Within DFT (r2SCAN), Co2AlSn (space group I4/mmm) is found to have a magnetic moment of 0.35 μB per atom.
FeSnPb2O6 (space group R-3) (R-3 order with 0% unlike pairs) was studied in DFT (r2SCAN), where its magnetic moment equals 0.40 μB per atom.
La3FeAl2O9 (space group Cmmm) (+0.8% [010] uniaxial strain) was studied in DFT (PBEsol), where its magnetic moment equals 0.08 μB per atom.
FePt2Ni (space group I4/mmm) was studied in BLYP, where its magnetic moment equals 1.13 μB per atom.
Pb2FeTaO6 (space group Pmm2) was studied in LAK (remark: not the ground state), where its magnetic moment equals 0.50 μB per atom.
rhenium hexachloride (space group P-31m) (ε_biax = +2% in the (0001) plane, all other strains zero) was studied in rev-vdW-DF2, where its magnetic moment equals 0.14 μB per atom.
NbRuCo4 (space group F-43m) (biaxially strained by +1.5% in the (111) plane) was studied in rSCAN, where its magnetic moment equals 1.22 μB per atom.
Within HSE03, PuGa3 (space group Pm-3m) is found to have a magnetic moment of 0.00 μB per atom.